AlN, scandium-vacancy pair (Sc_Al–V_N), charge -2, spin 1/2, about C1 symmetry, nucleus: Sc with 3 N at 2.13 to 2.18 Å, part of the defect and with the most spin; r2SCAN on HSE06 geometries (remark: transition-metal guests' couplings missed their lab check; the orbital term is left out, and may be large); Fermi contact hyperfine coupling of ⁴⁵Sc: 79.8 MHz; (A_∥ − a_iso)/2 for the ⁴⁵Sc nucleus: 28.5 MHz
m-O2Zr, aluminum-scandium pair (Al_Zr–Sc_Zr), charge -1, spin 1/2, about C1 symmetry, nucleus: Sc with 7 O at 2.06 to 2.37 Å, part of the defect, 2.37 Å from the atom with the most spin; PBEsol on HSE06 geometries (remark: transition-metal guests' couplings missed their lab check; this charge is never the stable one); Fermi contact hyperfine coupling of ⁴⁵Sc: -7.63 MHz; (A_∥ − a_iso)/2 for the ⁴⁵Sc nucleus: 0.32 MHz
4H-SiC in P63mc, C on Si's site next to Sc on Si's site, 4H polytype, charge 0, spin 1/2, on the hexagonal site of Si and the quasi-cubic site of Si, about Cs symmetry, nucleus: Sc with 4 C at 2.10 to 2.23 Å, part of the defect, 3.0 Å from the atom with the most spin; HSE06 hybrid DFT (remark: transition-metal guests' couplings missed their lab check); Fermi contact hyperfine coupling of ⁴⁵Sc: 2.99 MHz; (A_∥ − a_iso)/2 for the ⁴⁵Sc nucleus: 1.55 MHz
ordered Hf0.5Zr0.5O2 in Pc, #7, aluminum-scandium pair (Al_Hf–Sc_Hf), polar orthorhombic phase, Hf and Zr in alternate (001) planes, charge -1, spin 1/2, about C1 symmetry, nucleus: Sc with 7 O at 2.04 to 2.58 Å, part of the defect, 2.58 Å from the atom with the most spin; DD-PBE0 on HSE06 geometries (remark: transition-metal guests' couplings missed their lab check; this charge is never the stable one); Fermi contact hyperfine coupling of ⁴⁵Sc: -4.67 MHz; (A_∥ − a_iso)/2 for the ⁴⁵Sc nucleus: 1.16 MHz